{"compound": "CCl3F3Si", "space_group": "C2/m, #12", "method": "B3PW91", "calculated lowest direct bandgap [eV]": 8.259}
{"compound": "Li3NbSeTe3", "space_group": "R3m, #160", "method": "MACE-MPA-0+D3(BJ) (machine-learned potential)", "C44 [GPa]": 10.35, "VRH Poisson's ratio": 0.306, "longitudinal sound speed in the polycrystalline material [km/s]": 2.519, "transverse sound velocity vt of the polycrystalline aggregate [km/s]": 1.333, "Debye temperature derived from elastic moduli [K]": 140.2}